DFT results

GGA-PBEsol predicts that InAl₄As₂Sb₃ [No. 8] (remark: without LO-TO splitting) has a highest zone-center phonon of 340 cm-1.
r²SCAN predicts that Cs2MoF5 [P4/mmm] (-0.75% biaxial strain in the (001) plane) (remark: not the ground state; without LO-TO splitting) has a highest zone-center phonon of 505 cm-1.
PET-OMAD-S+D3(BJ) (machine-learned potential) gives PbBrI [R-3m] (+2% biaxial strain in the (0001) plane) (remark: without LO-TO splitting) a highest zone-center phonon of 129 cm-1.
HSE gives the gold indium telluride AuInTe₄ [No. 12] (remark: without LO-TO splitting) a highest zone-center phonon of 184 cm-1.
LDA gives intermetallic ScPb [No. 63] (remark: without LO-TO splitting) a highest zone-center phonon of 215 cm-1.
GGA-PBEsol gives AlB₃P₂As₂ [No. 156] (-1% equibiaxial strain in (0001)) (remark: without LO-TO splitting) a highest zone-center phonon of 730 cm-1.
r²SCAN gives Y6WO12 [R-3] (+1.2% uniaxial strain along [0001]) (remark: without LO-TO splitting) a highest zone-center phonon of 788 cm-1.
GGA-PBEsol predicts that the strontium scandium niobium oxide Sr₂ScNbO₆ [No. 148] (remark: without LO-TO splitting) has a highest zone-center phonon of 809 cm-1.